DFT results

At the DFT (LDA) level, ordered AlTe0.5Se0.5 in P63mc shows a computed smallest direct gap of 1.190 eV.
According to DFT-HSE06, FeNi2Se4 in C2/m (spins up-up-down) has a net magnetization of 0.03 μ_B/atom.
According to SOGGA, Ba4ZrAgO8 in Cmmm has a DOS within ~0.4 eV of E_F of 0.193 states/eV per atom.
At the PBEsol+D3(BJ) level, CaPS3 in R-3 (remark: doubtful: it includes the strain energy of another functional's geometry) shows a ΔH_f of -1.14 eV/atom.
According to DFT-r2SCAN, MnBiO4 in I41/amd (uudd state) has a net magnetization of 0.00 μ_B/atom.
At the SOGGA11 level, Ru3CoAgAl4 in Fmm2 ((001) plane strained biaxially by +3.6%) shows a computed energy gap of 0.00 eV.
At the BEEF-vdW level, C10H8N2 in P21/c (pressurized to 3 GPa) shows an effective mass of electrons of 4.56 m_e.
At the DFT-PBEsol level, MgLa2O4 in Cmce shows a hole conductivity effective mass (directional harmonic mean) of 1.782 m_e.
At the DFT-r2SCAN level, Mg2CuInSe4 in P1 (Cm configuration, 54% heteroatomic pairs) shows an E_rel (reference: Cm ordering, 46% unlike pairs) of 18.14 meV/atom.
According to DFT-r2SCAN, NiIr2Si2 in P-3m1 has a DOS within ~0.2 eV of E_F of 0.528 states/eV per atom.
According to DFT-HSE06, ordered Mg0.5Zn1.5SnO3 in P4mm (remark: doubtful: it includes the strain energy of another functional's geometry) has a ΔH_f of -1.37 eV/atom.
At the DFT-r2SCAN level, Mo6Ni7 in R-3m ([1-100] axis strained uniaxially by +3%) shows a V/N of 12.8 Å3/atom.
At the DFT-PBEsol level, In2NAs in P3m1 shows a DOS within ~0.2 eV of E_F of 0.230 states/eV per atom.
According to PET-MAD-S 1.6 (machine-learned potential), CaAgBi2 in P4/nmm (remark: without LO-TO splitting) has a highest Γ-point phonon frequency of 157 1/cm.
At the PET-MAD-S 1.6 (machine-learned potential) level, CdAsP in C2 (remark: doubtful: it relaxed to a cell whose proportions differ from the given one's by over 8%) shows a min. optical phonon freq. at Γ (imag. as negative) of 35.83 1/cm.
According to DFT-r2SCAN, AgCdHgBSe4 in I-4 has a V/N of 24.0 Å3/atom.